Simulation summary

According to HSE06 hybrid DFT, the (100) surface of Ti4TaN4 in I4/m (13.3 Å film) (remark: doubtful: it includes the strain energy of another functional's geometry) has a surface energy γ of 2.4 J/m^2.
According to HSE06 hybrid DFT, the (10-10) surface of Sc2Pd4ZnIn in R-3m (5.2 Å film) (remark: doubtful: it includes the strain energy of another functional's geometry) has a surface energy γ of 1.4 J/m^2.
At the DFT-LDA level, Pb<sub>3</sub>Se<sub>2</sub>Te (11-20) in P-3m1 (8.8-Å-thick slab) (remark: doubtful: it includes the strain energy of another functional's geometry) shows a surface energy γ of 0.4 J/m^2.
At the DFT (PBEsol) level, the (110) surface of HfTiSe4 in Imma (7.7 Å film) shows a surface energy γ of 0.5 J/m^2.